| Compound | Symmetry | System | Functional | Mean NN distance [angstrom] | Shortest bond length from Mg to its first coordination sphere [angstrom] | Maximum first-shell bond length around magnesium [angstrom] |
|---|---|---|---|---|---|---|
| Mg$_5$Zn | No. 38 | +3% biaxial (100) strain at constant perpendicular cell length | r²SCAN | 3.071 | 3.046 | 3.388 |